Within DFT (r2SCAN), GdOCl in P4/nmm is found to have a Gd–O nearest-neighbor distance of 2.28 angstrom and a Gd–Cl nearest-neighbor distance of 3.09 angstrom.